We ran harmonic phonons in HSE06 (with PBEsol+U's Born charges) on the magnesium vanadium oxide Mg$_{2}$VO$_{4}$ (I4$_{1}$/amd, tetragonal) and found that its root-mean-square displacement of V along one axis at 298 K by HSE06 is 0.061 Å and its mean frequency of V's vibrations by HSE06 is 340 cm⁻¹.
We ran harmonic phonons in HSE06 (with PBEsol+U's Born charges) on VSiO(PO$_{4}$)$_{2}$ (P4/ncc, tetragonal) and found that its root-mean-square displacement of V along one axis at 298 K by HSE06 is 0.077 Å and its mean frequency of V's vibrations by HSE06 is 351 cm⁻¹.